Computed values

formula; system; theory; remark; C_Q (e²qQ/h) of ¹¹⁵In [MHz]; EFG asymmetry parameter η
underdense amorphous InGaZnO4 of density 5.53 g/cm³; "In atom (bonded to 5 O; 3.75 Å from the defect) at an O vacancy (charge 0; the missing O was bonded to 1 In and 2 Ga; nearest metals Ga at 1.5 Å, In at 1.7 Å, Ga at 2.5 Å, Zn at 3.3 Å and In at 3.4 Å)"; DFT (r2SCAN); "such values missed their lab check, which had only other elements; a learned potential made the glass"; -196; 0.29